First-principles data

Formula, Space group, Method, Remark, E_form [eV/atom]
ScInGaN3, "Imm2, #44", WC, doubtful: it includes the strain energy of another functional's geometry, -0.81